Calculated properties

We ran LDA on the (100) face of InPd2BaGe (space group P4/nmm) (9.0 Å slab) and found that its calculated VBM–CBM gap is 0.00 eV.